{"compound": "electron-induced loss of a singly charged chlorine cation from gas-phase CHFClI leaving neutral CHFI and 2 free electrons", "method": "B2GP-PLYP-D3(BJ)//ωB97X-D3(BJ)", "remark": "this method's mean absolute error is over its lab check's limit", "minimum energy thermochemically required for the reaction at 0 K [eV]": 16.21}
{"compound": "gas-phase dissociative ionization e⁻ + InMe(PH3) → In(PH3)⁺ + CH3 + 2 e⁻", "method": "B2GP-PLYP-D3(BJ)//ωB97X-D3(BJ)", "remark": "not checked against measurements", "minimum energy thermochemically required for the reaction at 0 K [eV]": 7.33}
{"compound": "gas-phase dissociative electron attachment e⁻ + EtSH → CH2CH2SH + H⁻", "system": "parent molecule: ethanethiol", "method": "PBE0-D3(BJ)//ωB97X-D3(BJ)", "remark": "not checked against measurements", "minimum energy thermochemically required for the reaction at 0 K [eV]": 3.52}
{"compound": "the gas-phase dissociative electron attachment e⁻ + AcOMe → CH3C(O)OCH2 + H⁻", "system": "parent molecule: methyl acetate", "method": "CCSD(T)//ωB97X-D3(BJ)", "remark": "not checked against measurements; a structure keeps a stray imaginary mode", "minimum energy thermochemically required for the reaction at 0 K [eV]": 3.49}
{"compound": "gas-phase ion-pair formation e⁻ + AsH2(OEt) → AsH(OEt)⁺ + H⁻ + e⁻", "method": "CCSD(T)//ωB97X-D3(BJ)", "remark": "not checked against measurements", "minimum energy thermochemically required for the reaction at 0 K [eV]": 10.03}
{"compound": "electron-induced loss of a singly charged fluorine cation from gas-phase AlF₃ leaving neutral AlF₂ and 2 free electrons", "method": "B2GP-PLYP-D3(BJ)//ωB97X-D3(BJ)", "remark": "not checked against measurements", "minimum energy thermochemically required for the reaction at 0 K [eV]": 23.95}
{"compound": "F⁻ + CFBrI⁺ ion-pair channel of gas-phase CF₂BrI under electron impact", "method": "B2GP-PLYP-D3(BJ)//ωB97X-D3(BJ)", "remark": "not checked against measurements", "minimum energy thermochemically required for the reaction at 0 K [eV]": 9.09}
{"compound": "gas-phase EI fragmentation SiOF(OH) + e⁻ → [SiF(OH)]⁺ + O + 2e⁻", "method": "B2GP-PLYP-D3(BJ)//ωB97X-D3(BJ)", "remark": "not checked against measurements", "minimum energy thermochemically required for the reaction at 0 K [eV]": 15.25}